{"formula": "EuAl2", "sg": "Fd-3m", "xc": "r2SCAN", "bulk modulus K [GPa]": 61}
{"formula": "C12H12Cu2N2O10", "sg": "P-1", "xc": "r²SCAN+rVV10", "enthalpy of formation [eV per atom]": -0.6}
{"formula": "triclinic Fe5O3F7", "sg": "P1", "xc": "r²SCAN+U", "shortest Fe–O bond length [angstrom]": 1.84, "shortest Fe–F bond length [angstrom]": 1.97}
{"formula": "Rb2GeO2Se", "sg": "C2/m", "xc": "r²SCAN+rVV10", "hole eff. mass (7° from ab-plane normal) [m_0]": 1.5, "hole band mass in a direction inclined at 7° to [100] [m_0]": 5.2, "effective mass of holes in the b direction [m_0]": 8.3}
{"formula": "1T-platinum disulfide", "sg": "P-3m1", "xc": "r²SCAN+rVV10", "calculated hydrostatic deformation potential of the lowest direct gap (dE/d ln V) [eV]": 3.38, "bulk modulus B [GPa]": 23.9}
{"formula": "monoclinic La2V3Si4", "sg": "P2_1/c", "xc": "r2SCAN", "5d-projected local density of states at the Fermi level per eV per lanthanum atom": 0.32, "4f-projected local density of states at the Fermi level per eV per lanthanum atom": 0.065, "3d-projected local density of states at the Fermi level per eV per vanadium atom": 0.74, "3p-projected local density of states at the Fermi level per eV per silicon atom": 0.12}
{"formula": "Zr5Pt", "sg": "P4/mmm", "xc": "r2SCAN", "CIELAB lightness L*": 81, "a* coordinate in CIELAB color space": 1, "b* (CIELAB color)": 3, "CIELAB chroma C*": 3}
{"formula": "orthorhombic Y6PtAg5", "sg": "Cmmm", "xc": "r2SCAN", "worst-axis ρ0λ [×10⁻¹⁶ Ω m²]": 15.7}
{"formula": "Ti2TcRu", "sg": "Fm-3m", "xc": "r2SCAN", "optical reflectivity R at 450 nm [%]": 59, "optical reflectivity R at 550 nm [%]": 64, "optical reflectivity R at 633 nm [%]": 57, "optical reflectivity R at 650 nm [%]": 56}
{"formula": "monoclinic K2CdPdO4", "sg": "P2/m", "xc": "HSE06", "calculated Eg (direct) [eV]": 2.09, "calculated fundamental gap including spin–orbit effects [eV]": 1.61}
{"formula": "orthorhombic La4Te3S", "sg": "Cmmm", "xc": "HSE06", "calculated energy gap [eV]": 0.0}
{"formula": "Ta7Mo", "sg": "R-3m", "xc": "r2SCAN", "imaginary part of the interband dielectric function at 0.5 eV": 123, "imaginary part of the interband dielectric function at 0.75 eV": 59, "imaginary part of the interband dielectric function at 1 eV": 24, "imaginary part of the interband dielectric function at 1.25 eV": 14, "imaginary part of the interband dielectric function at 1.5 eV": 11, "imaginary part of the interband dielectric function at 2 eV": 12}
{"formula": "tetragonal LuCu2ScO2Se2", "sg": "P4mm", "xc": "r2SCAN", "E above hull [meV/atom]": 54, "cohesion energy [eV per atom]": 5.42, "crystal density [g/cm³]": 7.30}
{"formula": "LiInCl2", "sg": "Ima2", "xc": "r²SCAN+rVV10", "shortest Li–Cl bond length [angstrom]": 2.30, "shortest In–Cl bond length [angstrom]": 2.81}
{"formula": "monoclinic Li3W(PO4)2", "sg": "C2/m", "xc": "r²SCAN+U", "enthalpy of formation [eV per atom]": -2.4}
{"formula": "tetragonal KNa2CuO2", "sg": "I4mm", "xc": "r²SCAN + spin-orbit coupling", "valence-band spin-splitting energy [meV]": 0.00, "energy separation of the spin-split conduction bands [meV]": 0.00}